According to B3PW91, ordered Cd0.5Mg0.5S0.75Te0.25 [R3m] has a calculated smallest valence-to-conduction band gap at the same k-point of 1.518 eV.
At the CAM-B3LYP level, MgCd3Se4 [Pmm2] shows a calculated smallest valence-to-conduction band gap at the same k-point of 4.493 eV.